Simulation summary

TaZr$_3$ (Pmmn) by r2SCAN → spectral width of the hyperbolic regime 0.00 eV, mean imaginary part of the interband dielectric function from 800 to 2500 nm 55
TlCuFeF6 (C2) by r2SCAN+U → energy above the convex hull 35 meV per atom, calculated density 4.91 g/cm³, SOC-corrected formation energy -2.202 eV atom⁻¹
Cl$_6$K$_2$LiTb (P2$_1$/c) by r2SCAN+rVV10 (remark: 4f levels left out) → energy above the convex hull 25 meV per atom, calculated density 2.94 g/cm³
As$_2$BaSn$_2$ (R$\bar{3}$m) by r2SCAN+rVV10 → EFG V$_{zz}$ (Ba) -2.82 ×10²¹ V/m², EFG asymmetry (Ba) 0.00, magnitude of C$_Q$(Ba) 16.1 MHz, highest-frequency Ba NQR line 8.06 MHz, EFG V$_{zz}$ (Sn) -6.97 ×10²¹ V/m², EFG asymmetry (Sn) 0.00